DFT results

CH3C(CH2)CH3 on Al/Ru-terminated RuAl(110) by rev-vdW-DF2 (remark: this method missed its lab check) -> E_ads (negative if bound) -1.28 eV, formation energy with CH4(g) and H2(g) as reference states 2.01 eV
Ruddlesden-Popper Sr4Ti3O10 supercell (2 f.u.) containing 1 K on the Sr sublattice and 1 Ta on the Ti sublattice, lowest-energy arrangement found, stress-free relaxation, SG C2, a ≤ b per the ideal Ruddlesden-Popper cell, single domain at 0 K with strain fixed by DFT-LDA (remark: the same calculation in r2SCAN+rVV10 missed its lab check) -> mean zero-frequency dielectric permittivity ε(0) 69.3, a-axis static dielectric constant 91.5, static dielectric tensor component ε_bb 93.3, static permittivity parallel to the c axis 23.1